Simulation summary

MgCu3 (R-3m) by PET-OMAD-S (machine-learned potential) (remark: without LO-TO splitting) → highest zone-center phonon 289 cm⁻¹